Relaxed structures from a DFT study of these cases:
- Sn in place of one Si atom in the top plane of the Si/Ti-terminated Ti5Si3(0001) surface
- Sn in place of one Si atom 2.6 Å below the Si/Ti-terminated Ti5Si3(0001) surface
- Sn in place of one Si atom 5.1 Å below the Si/Ti-terminated Ti5Si3(0001) surface

They can include metastable forms, forms that only their symmetry keeps from distorting, and reference structures, such as a clean host or a free molecule. Many lattices were held, and may come from another functional. Learned potentials proposed many of the starting structures, and made any amorphous part.

A slab (17 Si, 1 Sn and 28 Ti atoms), relaxed in rev-vdW-DF2 with the first 16 atoms held:
46
Lattice="7.4436 0 0 -3.7218 6.4463 0 0 0 26.3" pbc="T T F"
Si 2.915 0 5.5
Ti 5.585 0 5.5
Ti 0.929 1.609 5.5
Si -1.458 2.524 5.5
Si 2.264 3.922 5.5
Ti -2.793 4.837 5.5
Ti 3.722 2.149 6.776
Ti 0 4.298 6.776
Ti 1.858 0 8.052
Si 4.529 0 8.052
Ti -0.929 1.609 8.052
Si 1.458 2.524 8.052
Si -2.264 3.922 8.052
Ti 2.793 4.837 8.052
Ti 3.722 2.149 9.328
Ti 0 4.298 9.328
Si 2.925 0 10.608
Ti 0.924 1.595 10.595
Si -1.46 2.529 10.596
Si 2.26 3.914 10.608
Ti -2.799 4.848 10.614
Ti 1.879 6.444 10.595
Ti 3.728 2.151 11.876
Ti -0.005 4.293 11.876
Ti -0.922 1.597 13.142
Si 1.463 2.523 13.134
Si 0.805 6.441 13.134
Si -2.258 3.911 13.184
Ti 2.798 4.835 13.171
Ti -1.865 6.441 13.171
Ti 3.714 2.132 14.433
Ti 0.018 4.295 14.433
Ti 0.94 1.562 15.644
Ti 1.899 6.413 15.644
Si -1.451 2.512 15.659
Si 2.25 3.869 15.74
Si -0.755 6.432 15.74
Ti -2.804 4.856 15.756
Ti 3.819 2.188 17.146
Ti -0.083 4.232 17.145
Ti -0.827 1.432 18.001
Ti 1.89 0.046 18.102
Ti 2.737 4.833 18.101
Si 1.482 2.514 18.192
Si 0.804 6.42 18.193
Sn -2.243 3.885 18.878

A slab (17 Si, 1 Sn and 28 Ti atoms), relaxed in rev-vdW-DF2 with the first 16 atoms held:
46
Lattice="7.4436 0 0 -3.7218 6.4463 0 0 0 26.3" pbc="T T F"
Si 2.915 0 5.5
Ti 5.585 0 5.5
Ti 0.929 1.609 5.5
Si -1.458 2.524 5.5
Si 2.264 3.922 5.5
Ti -2.793 4.837 5.5
Ti 3.722 2.149 6.776
Ti 0 4.298 6.776
Ti 1.858 0 8.052
Si 4.529 0 8.052
Ti -0.929 1.609 8.052
Si 1.458 2.524 8.052
Si -2.264 3.922 8.052
Ti 2.793 4.837 8.052
Ti 3.722 2.149 9.328
Ti 0 4.298 9.328
Si 2.922 0 10.582
Ti 5.6 0 10.609
Ti 0.92 1.597 10.596
Si 5.98 2.531 10.61
Si 2.258 3.915 10.61
Ti 4.642 4.849 10.596
Ti 3.718 2.141 11.875
Ti -0.005 4.305 11.875
Ti 1.815 0 13.078
Si 1.455 2.514 13.145
Si -2.266 3.932 13.147
Si 4.516 0 13.176
Ti 6.501 1.612 13.185
Ti 2.78 4.834 13.187
Ti 3.724 2.227 14.423
Ti 0.005 4.219 14.423
Sn 2.938 -0.001 15.747
Ti 0.828 1.656 15.735
Si 5.927 2.555 15.747
Ti 4.55 4.789 15.739
Ti 1.982 6.445 15.719
Si 2.205 3.889 15.751
Ti 3.724 2.222 17.247
Ti -0.003 4.223 17.247
Ti 6.495 1.615 18.129
Ti 2.772 4.827 18.132
Ti -1.866 6.445 18.276
Si 0.825 6.445 18.316
Si 1.435 2.473 18.379
Si -2.288 3.972 18.386

A slab (17 Si, 1 Sn and 28 Ti atoms), relaxed in rev-vdW-DF2 with the first 16 atoms held:
46
Lattice="7.4436 0 0 -3.7218 6.4463 0 0 0 26.3" pbc="T T F"
Si 2.915 0 5.5
Ti 5.585 0 5.5
Ti 0.929 1.609 5.5
Si -1.458 2.524 5.5
Si 2.264 3.922 5.5
Ti -2.793 4.837 5.5
Ti 3.722 2.149 6.776
Ti 0 4.298 6.776
Ti 1.858 0 8.052
Si 4.529 0 8.052
Ti -0.929 1.609 8.052
Si 1.458 2.524 8.052
Si -2.264 3.922 8.052
Ti 2.793 4.837 8.052
Ti 3.722 2.149 9.328
Ti 0 4.298 9.328
Ti -2.816 4.878 10.525
Ti 5.585 0.007 10.616
Ti 0.923 1.613 10.617
Si -1.465 2.537 10.624
Si 2.272 3.923 10.605
Si -0.811 6.44 10.605
Ti 3.668 2.107 11.876
Ti 0.063 4.324 11.876
Si 4.5 0.027 13.189
Ti 1.872 0.105 13.215
Ti -0.877 1.519 13.199
Si 1.449 2.562 13.19
Sn -2.268 3.928 13.205
Ti 2.695 4.878 13.214
Ti 3.658 2.097 14.518
Ti 0.077 4.327 14.518
Ti 0.926 1.594 15.747
Si -1.468 2.543 15.741
Ti 1.878 6.441 15.747
Si 2.263 3.892 15.801
Si -0.78 6.432 15.801
Ti -2.816 4.877 15.882
Ti 3.754 2.162 17.237
Ti -0.028 4.276 17.237
Ti -0.925 1.603 18.128
Ti 2.781 4.792 18.189
Ti -1.818 6.434 18.189
Si 1.447 2.48 18.334
Si 0.85 6.433 18.334
Si -2.281 3.951 18.439
